DFT results

We ran r²SCAN+rVV10 on Zr(NEtMe)4 adsorbed on Si(100)-(2×1), with one NH2 and one H on each dimer, and every NH2 on the same side of the row (non-dissociative adsorption, θ = 0.42 nm⁻²) and found that its shortest bond from adsorbate Zr to surface N is 2.61 Å, its shortest hydrogen bond (N-H···N, from the surface's H to the acceptor) is 2.10 Å, its largest change in Zr-N bond length on adsorption is 0.068 Å, its largest change in C-N bond length on adsorption is 0.015 Å and its largest change in C-H bond length on adsorption is -0.011 Å.